DFT results

PBEsol gives a neutral Pd-site vacancy in La₂PdZn (P2₁/m) (calculated in a cell of 32 atoms) a N(E) within ~0.4 eV of EF of 1.050 states/eV per atom.